Simulation summary

HSE06 on r2SCAN geometries run on amorphous In-Ga-Zn oxide (In:Ga:Zn = 1:3:2), O atom (bonded to 1 In, 1 Ga and 1 Zn at 1.83 to 2.05 Å), defect-free, quenched sample 1 (remark: such values missed their lab check; a learned potential made the glass) finished: oxygen-17 quadrupolar coupling C_Q = 5.59 MHz
r²SCAN run on amorphous InGaZnO₄ quenched at 3 K/ps, O atom (bonded to 3 In and 1 Zn; 2.78 Å from the defect) at an O vacancy holding two H (charge 0; as two H on metals; the missing O was bonded to 1 In, 1 Ga and 1 Zn; nearest metals Zn at 2.1 Å, In at 2.1 Å, Zn at 2.7 Å, Ga at 3.0 Å and Ga at 3.1 Å) (remark: such values missed their lab check; a learned potential made the glass) finished: oxygen-17 quadrupolar coupling C_Q = -1.97 MHz, asymmetry parameter of the nuclear quadrupole interaction = 0.19
r²SCAN run on In₂O₃ in the amorphous state, O atom (bonded to 4 In; 3.02 Å from the defect) at an O vacancy (charge 0; the missing O was bonded to 3 In; nearest metals In at 1.5 Å, In at 1.8 Å, In at 3.0 Å, In at 3.6 Å and In at 3.7 Å) (remark: such values missed their lab check; a learned potential made the glass) finished: oxygen-17 quadrupolar coupling C_Q = -2.58 MHz, asymmetry parameter of the nuclear quadrupole interaction = 0.87
HSE06 on r2SCAN geometries run on amorphous In-Ga-Zn oxide (In:Ga:Zn = 1:2:1), O atom (bonded to 1 In, 1 Ga and 1 Zn; 2.21 Å from the defect) at an O vacancy (charge +2; the missing O was bonded to 1 In and 2 Ga; nearest metals Ga at 2.0 Å, In at 2.4 Å, Ga at 2.6 Å, Zn at 2.6 Å and In at 3.2 Å) (remark: such values missed their lab check; a learned potential made the glass; includes a lasting rearrangement of the glass) finished: oxygen-17 quadrupolar coupling C_Q = 6.36 MHz
HSE06 on r2SCAN geometries run on a-In–Ga–Zn–O with cation ratio In:Ga:Zn = 3:1:2, O atom (bonded to 4 Zn at 1.91 to 2.21 Å), undefected host, quenched structure no. 1 (remark: such values missed their lab check; a learned potential made the glass; the sign means little, as η is near 1) finished: oxygen-17 quadrupolar coupling C_Q = -2.30 MHz
r²SCAN run on a-In–Ga–Zn–O with cation ratio In:Ga:Zn = 10:1:1, O atom (bonded to 3 In and 1 Ga; 3.40 Å from the defect) at an O vacancy (charge +2; the missing O was bonded to 3 In; nearest metals In at 1.7 Å, In at 2.3 Å, In at 2.4 Å, In at 3.1 Å and In at 3.3 Å) (remark: such values missed their lab check; a learned potential made the glass; includes a lasting rearrangement of the glass) finished: oxygen-17 quadrupolar coupling C_Q = -2.27 MHz, asymmetry parameter of the nuclear quadrupole interaction = 0.89
LAK on r2SCAN geometries run on a-In–Ga–Zn–O with cation ratio In:Ga:Zn = 3:2:1, O atom (bonded to 2 In and 1 Zn; 3.25 Å from the defect) at an O vacancy (charge 0; the missing O was bonded to 2 In and 2 Ga; nearest metals In at 2.1 Å, In at 2.1 Å, Ga at 2.1 Å, Ga at 2.4 Å and In at 3.5 Å) (remark: such values missed their lab check; a learned potential made the glass) finished: oxygen-17 quadrupolar coupling C_Q = 3.90 MHz
r²SCAN run on indium gallium oxide (amorphous, 2 In per 1 Ga), O atom (bonded to 3 In and 1 Ga at 2.07 to 2.23 Å), undefected host, quenched structure no. 2 (remark: such values missed their lab check; a learned potential made the glass) finished: oxygen-17 quadrupolar coupling C_Q = -2.15 MHz, asymmetry parameter of the nuclear quadrupole interaction = 0.70
r2SCAN with semicore states run on amorphous In-Ga-Zn oxide (In:Ga:Zn = 2:2:1), O atom (bonded to 1 In and 2 Ga at 1.86 to 2.14 Å), defect-free, quenched sample 6 (remark: such values missed their lab check; a learned potential made the glass) finished: oxygen-17 quadrupolar coupling C_Q = 3.37 MHz
r²SCAN run on a-In–Ga–Zn–O with cation ratio In:Ga:Zn = 3:1:1, O atom (bonded to 2 In, 1 Ga and 1 Zn; 3.51 Å from the defect) at interstitial H (charge -1; as a hydroxyl; nearest metals Ga at 2.4 Å, Zn at 2.7 Å, Ga at 2.8 Å, Zn at 2.8 Å and Zn at 3.0 Å) (remark: such values missed their lab check; a learned potential made the glass; it may ionize in a larger cell; metals trap two of the electrons, and in HSE06 such forms are almost never as stable as charge +1; includes a lasting rearrangement of the glass) finished: oxygen-17 quadrupolar coupling C_Q = 1.20 MHz, asymmetry parameter of the nuclear quadrupole interaction = 0.13
r²SCAN run on indium gallium oxide (amorphous, 1 In per 1 Ga), O atom (bonded to 3 In; to 4 In without the defect; 3.94 Å from the defect) at interstitial H (charge -1; as a hydroxyl; nearest metals In at 2.7 Å, In at 2.7 Å, Ga at 2.9 Å, In at 3.0 Å and In at 3.0 Å) (remark: such values missed their lab check; a learned potential made the glass; metals trap two of the electrons, and in HSE06 such forms are almost never as stable as charge +1; the sign means little, as η is near 1) finished: oxygen-17 quadrupolar coupling C_Q = 3.14 MHz, asymmetry parameter of the nuclear quadrupole interaction = 0.96
HSE06 on r2SCAN geometries run on a-In–Ga–Zn–O with cation ratio In:Ga:Zn = 4:1:1, O atom (of a hydroxyl; neighbours Ga at 1.96 Å (which has 4 O), In at 2.28 Å (5 O), In at 2.35 Å (5 O); H at 0.972 Å; 0.97 Å from the defect) at interstitial H (charge +1; as a hydroxyl; nearest metals Ga at 2.4 Å, In at 2.7 Å, In at 2.7 Å, Ga at 2.9 Å and Ga at 3.1 Å) (remark: such values missed their lab check; a learned potential made the glass) finished: oxygen-17 quadrupolar coupling C_Q = -6.11 MHz, asymmetry parameter of the nuclear quadrupole interaction = 0.81
LAK on r2SCAN geometries run on indium zinc oxide (amorphous, 2 In per 1 Zn), O atom (bonded to 3 In and 1 Zn; to 3 In without the defect; 3.42 Å from the defect) at an O vacancy (charge +2; the missing O was bonded to 3 In and 1 Zn; nearest metals Zn at 1.9 Å, In at 2.3 Å, In at 2.6 Å, In at 2.7 Å and In at 3.2 Å) (remark: such values missed their lab check; a learned potential made the glass) finished: oxygen-17 quadrupolar coupling C_Q = 3.64 MHz
r²SCAN run on indium gallium oxide (amorphous, 3 In per 1 Ga), O atom (bonded to 2 In and 1 Ga at 1.91 to 2.15 Å), undefected host, quenched structure no. 1 (remark: such values missed their lab check; a learned potential made the glass) finished: oxygen-17 quadrupolar coupling C_Q = -4.25 MHz, asymmetry parameter of the nuclear quadrupole interaction = 0.88
r²SCAN run on a-In–Ga–Zn–O with cation ratio In:Ga:Zn = 2:1:1, O atom (bonded to 3 In and 1 Zn; 2.75 Å from the defect) at interstitial H (charge -1; as H on metal; nearest metals Zn at 1.6 Å, Ga at 1.8 Å, In at 3.0 Å, In at 3.2 Å and Zn at 3.3 Å) (remark: such values missed their lab check; a learned potential made the glass; usually not the lowest form at this charge) finished: oxygen-17 quadrupolar coupling C_Q = 3.79 MHz, asymmetry parameter of the nuclear quadrupole interaction = 0.06
r2SCAN with semicore states run on a-In–Ga–Zn–O with cation ratio In:Ga:Zn = 5:1:6, O atom (bonded to 3 In and 1 Zn at 1.98 to 2.38 Å), undefected host, quenched structure no. 2 (remark: such values missed their lab check; a learned potential made the glass) finished: oxygen-17 quadrupolar coupling C_Q = -1.71 MHz